Task: estimate the r2SCAN+rVV10 result for a neutral As vacancy defect in K2Sc2As2O (I4/mmm) (vs. pure elements, 35 atoms/cell).
Answer: formation enthalpy 3.24 eV

Q: What does OFR2 give for a neutral In antisite on the Sc site (site 1 of 3) in Sc2InN3 (P2/m) (vs. pure elements, 24 atoms/cell) (remark: doubtful: it includes the strain energy of another functional's geometry)?
A: The formation enthalpy is 4.30 eV.